Cr-Zn-Al compound Cr<sub>8</sub>ZnAl<sub>3</sub> (space group P4/mmm); r²SCAN; formation enthalpy: -0.10 eV per atom
Sc-In compound Sc<sub>5</sub>In<sub>3</sub> (space group P6<sub>3</sub>/mcm); r²SCAN; imaginary part of the interband dielectric function at 3 eV: 7.9; imaginary part of the interband dielectric function at 5 eV: 11
Cl<sub>2</sub>IRbSn (space group P2<sub>1</sub>/m); r2SCAN+rVV10; ΔE<sub>hull</sub>: 15 meV atom⁻¹; cohesive energy of the solid: 3.13 eV per atom; density ρ: 3.83 g/cm^3; energy of formation including the spin-orbit interaction: -1.447 eV per atom
ordered Ta<sub>0.5</sub>Nb<sub>0.5</sub>Cr<sub>2</sub> (space group F-43m); r²SCAN; Ta 5d electron count per atom (filled states): 3.9; mean energy of the filled tantalum 5d states measured from the Fermi level: -2.44 eV; Nb 4d electron count per atom (filled states): 4.2; mean energy of the filled niobium 4d states measured from the Fermi level: -2.47 eV; Cr 3d electron count per atom (filled states): 5.2; mean energy of the filled chromium 3d states measured from the Fermi level: -2.18 eV